When an In atom (bonded to 4 O at 2.11 to 2.21 Å; 2.6 Å from the defect's centre; 0.4 Å into the amorphous Al2O3 from the interface) at an O vacancy with added 2 F (charge 0; 2.3 Å into the amorphous Al2O3 from the interface) in a stack of amorphous Al2O3 on amorphous InGaZnO4 is calculated with HSE06 (remark: one small model of the interface), the ground-state In partial charge from intrinsic atomic orbitals is 1.31 e.

When a free-standing (110) film of 12 cation layers cut from anatase (I41/amd) TiO2 (with 3 H2O taken up on each face per 25 Å² cell) is calculated with r2SCAN on r2SCAN+rVV10 geometries (remark: not checked against measurements; some molecules are loosely bound and turn easily; sensitive to the arrangement of H), the magnitude of the vacuum-level offset between the two faces is 0.05 eV.

We ran G0W0@ωB97X-D3(BJ)//ωB97X-D3(BJ) on gaseous GeH3Ph (name: phenylgermane) and found that its binding energy of occupied level 1 counted down from the HOMO, degenerate levels counted once is 9.3 eV, its binding energy of occupied level 2 counted down from the HOMO, degenerate levels counted once is 10.9 eV, its binding energy of occupied level 3 counted down from the HOMO, degenerate levels counted once is 12.1 eV, its binding energy of occupied level 4 counted down from the HOMO, degenerate levels counted once is 12.4 eV, its binding energy of occupied level 5 counted down from the HOMO, degenerate levels counted once is 12.8 eV and its binding energy of occupied level 6 counted down from the HOMO, degenerate levels counted once is 13.6 eV.

When the bimolecular gas-phase exchange NiHCl + SiH<sub>4</sub> → NiH<sub>2</sub> + SiH<sub>3</sub>Cl is calculated with PBE0-D3(BJ)//ωB97X-D3(BJ) (remark: not checked against measurements; a ground state's spin is unsure), the enthalpy of reaction at 298 K is 63.5 kJ mol⁻¹.